clean tungsten (110) surface, bis(tert-butylimido)bis(dimethylamido)molybdenum adsorbed on a full inhibitor layer of butanethiol (bound by BuSH → C4H9* + S* + ½ H2; 2.7 per nm²), less one molecule per cell,, 1.48 nm² cell
functional: r2SCAN+rVV10
remark: not checked against measurements
molecular adsorption energy (negative if bound): -1.08 eV

polar orthorhombic (Pca21) HfO2 with uncompensated vacancies on 4.69% of the O sites, stress-free, Hf32O61 cell, single domain, axis 1 the long one and 3 along the polarization as counted from fluorite
functional: HSE
remark: not checked against measurements
elastic stiffness coefficient c11 (Voigt notation): 377 GPa
elastic stiffness coefficient c22 (Voigt notation): 400 GPa
elastic stiffness coefficient c33 (Voigt notation): 373 GPa
elastic stiffness coefficient c23 (Voigt notation): 123 GPa
elastic stiffness coefficient c13 (Voigt notation): 105 GPa
elastic stiffness coefficient c12 (Voigt notation): 143 GPa